Computed values

At the DFT (r2SCAN) level, substitutional selenium on the oxygen site in InGaZnO4 in P2/m (Ga and Zn ordered in rows, charge +4, on the O site with 1 Ga at 1.94 Å and 3 In at 2.21 to 2.23 Å) shows a Bader charge on a single O atom at 2.8 Å from the defect centre of -1.28 e, a ⟨q_Bader⟩ over 3 O atoms at 3.1 Å from the defect centre of -1.28 e, a Bader charge on a single In atom at 3.1 Å from the defect centre of 1.89 e, a Bader charge on a single O atom at 3.3 Å from the defect centre of -1.25 e, a Bader charge on a single O atom at 3.4 Å from the defect centre of -1.27 e and a Bader charge on a single Zn atom at 3.4 Å from the defect centre of 1.34 e. According to r2SCAN+rVV10, the reaction O-SiMe3* + [AlMe2(OiPr)]2 → O-Al2Me3(OiPr)2* + SiMe4 (inhibitor's displacement; following O-H* + SiMe3(NMe2) → O-SiMe3* + HNMe2; the grafted Si is bonded to one O of the surface) on hydroxylated α-cristobalite SiO2(101) with 4.9 single silanols per nm² (1.63 nm² cell) has a ZPE shift of the forward reaction barrier, from the adsorbed state of -0.02 eV, a change in the transition-state energy on including ZPE, versus separated reactants of -0.01 eV, a ZPE correction to the adsorption energy of the unreacted adsorbed state of 0.01 eV and a ΔZPE of reaction (separated reactants → separated products) of 0.03 eV. According to HISS + one-dimensional multiphonon theory with HSE06 coupling, Ta on Hf's site in monoclinic HfO2 in P21/c (net spin 1 μB at charge 0 and 2 μB at charge -1) (remark: such values missed their lab check badly, and real capture can be far faster) has a direct non-radiative multiphonon capture cross-section for electrons at 300 K, defect initially in charge state 0 of 3.8e-15 cm².